hydroxylated (101) face of α-cristobalite SiO2 with 4.9 OH nm⁻² present as single silanols, band of the Si-O stretch of O bonded to Hf and Si (mixed with the Hf-O stretch of O bonded to Hf and Si; one mode per cell) at the reacting site after the step O-H* + HfI4 → O-HfI3* + HI, 1.6 nm² cell / HSE06-D3(BJ) (remark: such values missed their lab check in r2SCAN+rVV10; the product may have lower forms) / harmonic normal-mode frequency: 1031 1/cm